Computed values

interstitial H atom beneath the W(110) surface, H areal density 1.8 nm⁻², energetically preferred site between 2.15 and 4.3 Å deep | rev-vdW-DF2 | largest shift in a host atom's position 0.10 Å | energy cost of distorting the host lattice 0.21 eV
surface reaction SiClF* → SiCl* + F* on the Si-terminated PtSi(011) surface (axes b < a < c) | harmonic transition-state theory on RPBE//rev-vdW-DF2 | log10 of the forward rate constant in s⁻¹ at 200 °C 4.5 | log10 of the forward rate constant in s⁻¹ at 300 °C 5.9 | log10 of the forward rate constant in s⁻¹ at 400 °C 6.9 | log10 of the reverse rate coefficient in s⁻¹ per surface site at 300 °C, for unit coverages of the reacting species 2.2